Compound, Symmetry, Case, Theory, Remark, Result
Si-I, -, "defect pair of bismuth on a lattice site and tellurium on a lattice site, overall spin moment 1 μB when the defect charge is +2, 0 μB when it is +1", r2SCAN, one charge is never the lowest (negative U); it has rearranged away from the named sites; the pair isn't bound at some charges; one charge would lose its carrier to a band; such values missed their lab check, "effective phonon frequency ħΩ for charge state +2 in the +2/+1 configuration coordinate diagram 6 meV; Franck–Condon energy E_FC in final charge state +1, from the ground-state geometry of initial charge state +2 0.38 eV; Huang–Rhys factor for lattice relaxation after the charge-state change +2 → +1, evaluated in charge state +1 42; effective phonon frequency ħΩ for charge state +1 in the +2/+1 configuration coordinate diagram 9 meV; emission FWHM at 0 K for electron capture in charge state +2 0.07 eV"
anatase TiO2, -, "titanium-site zinc, overall spin moment 1 μB when the defect charge is +1, 0 μB when it is 0", HSE06, the same atoms are lower as another defect; such values missed their lab check, "effective phonon frequency ħΩ for charge state +1 in the +1/0 configuration coordinate diagram 38 meV; Franck–Condon energy E_FC in final charge state 0, from the ground-state geometry of initial charge state +1 1.52 eV; Huang–Rhys factor for lattice relaxation after the charge-state change +1 → 0, evaluated in charge state 0 32; effective phonon frequency ħΩ for charge state 0 in the +1/0 configuration coordinate diagram 43 meV; emission FWHM at 0 K for electron capture in charge state +1 0.62 eV"
cubic ZnSe, -, "selenium vacancy, overall spin moment 1 μB when the defect charge is +1, 0 μB when it is 0", HSE06, one charge is never the lowest (negative U); one vibration describes it poorly; such values missed their lab check, "effective phonon frequency ħΩ for charge state +1 in the +1/0 configuration coordinate diagram 8 meV; Huang–Rhys factor for lattice relaxation after the charge-state change +1 → 0, evaluated in charge state 0 95; effective phonon frequency ħΩ for charge state 0 in the +1/0 configuration coordinate diagram 13 meV"
zinc-blende CdTe, F-43m, "interstitial Te, net spin 0 μB at charge +2 and 1 μB at charge +1", r2SCAN, the same atoms are lower as another defect; one vibration describes it poorly; one charge would lose its carrier to a band; such values missed their lab check, "effective phonon frequency ħΩ for charge state +2 in the +2/+1 configuration coordinate diagram 8 meV; Huang–Rhys factor for lattice relaxation after the charge-state change +2 → +1, evaluated in charge state +1 93; effective phonon frequency ħΩ for charge state +1 in the +2/+1 configuration coordinate diagram 8 meV; emission FWHM at 0 K for electron capture in charge state +2 0.14 eV"